First-principles data

PBE predicts that the (010) facet of ordered Ba₀.₅Sr₀.₅ (Cmmm) (film 10.1 angstroms in thickness) has a density of electronic states g(E) within roughly 0.2 eV on either side of the Fermi level of 1.207 states/eV per atom.
PBEsol predicts that the (101̄0) facet of PtCu₅ (P3̄m1) (film 4.5 angstroms in thickness) has a density of electronic states g(E) within roughly 0.2 eV on either side of the Fermi level of 0.435 states/eV per atom.